* WSSe, neutral vacant selenium site (VSe) in a sheet, 36 atoms per supercell, pure elements as reference: GGA-PBEsol formation energy E_f 2.5 eV
* rhombohedral SiGe3 (space group R3m): GGA-PBE cell parameter a 4.021 angstrom, lattice parameter c 19.69 angstrom, density 4.444 g/cm³, average nearest-neighbour interatomic distance 2.446 angstrom, shortest distance between non-H atoms 2.429 angstrom
* rhombohedral HfTiCN (space group R3m), (11-20) face, d_slab = 7.8 Å: GGA-PBEsol surface energy σ 3.4 J/m2
* tetragonal Be4Ag3LiP4 (space group I4mm): GGA-PBE density 4.739 g/cm³, average nearest-neighbour interatomic distance 2.350 angstrom, cell parameter a 5.206 angstrom, lattice parameter c 12.69 angstrom, Li–neighbour distance averaged over the 9 closest atoms 2.852 angstrom, Ag–neighbour distance averaged over the 9 closest atoms 2.872 angstrom
* hexagonal TlLiGe (space group P6_3mc): GGA-PBEsol cell parameter a 4.492 angstrom, lattice parameter c 7.401 angstrom
* hexagonal WSiC2 (space group P6_3mc), substitutional indium impurity at the silicon site (InSi), 1/8 substitution: r2SCAN+D3(BJ)-ATM+SOC (remark: doubtful: it includes the strain energy of another functional's geometry) substitutional energy 2.3 eV
* monoclinic Cd4MgO5 (space group Cm): SevenNet-0 (machine-learned potential) average volume per atom 16 Å³/atom
* monoclinic HfLa2BaO6 (space group P2_1/c): GGA-PBEsol average volume per atom 16 Å³/atom
* rhombohedral Ti2InLiO6 (space group R3), neutral vacant indium site (VIn), 40-site supercell: BLYP cell spin magnetic moment 3 μ_B, maximum site-projected spin moment 0.404 μ_B
* monoclinic Bi4S3Se3 (space group C2/m), free-standing 2D crystal, number of layers: 1: HSE06@PBE IP 6.4 eV
* PtNiAl2 (space group P4/mmm), (110) surface, 4.2 Å film: GGA-PBEsol surface energy σ 1.5 J/m2
* hexagonal CuLaSi (space group P6_3/mmc), substitutional gallium impurity at the silicon site (GaSi), 1/8 substitution: GGA-PBE density of states N(E) averaged over approximately E_F ± 0.4 eV 0.672 states/eV per atom
* monoclinic SnGeS4 (space group P2/m): PET-OMat-S (machine-learned potential) (remark: doubtful: it includes the strain energy of another functional's geometry) ΔE_f -0.3 eV/atom
* rhombohedral dicalcium nitride (space group R-3m), (11-20) face, d_slab = 3.6 Å: WC electron work function 0.8 eV; vs lab value: Ca2N (R-3m): work function 2.6 eV (plane perpendicular to the anionic electron layer)
* rutile iridium oxide: LAK density of states N(E) averaged over approximately E_F ± 0.4 eV 0.480 states/eV per atom
* MgZrRuGa (space group F-43m), (110) surface, 9.1 Å film: GGA-PBEsol electron work function 3.6 eV